DFT results

formula	symmetry	method	formation energy from the elements [eV per atom]
Ga3BP3Sb	Amm2	r2SCAN meta-GGA	-0.07